Computed values

## La-Fe-Al compound LaFe$_4$Al$_8$ (I4/mmm, no. 139), spin polarisation off
r2SCAN-L results
computed E$_g$: 0.0 eV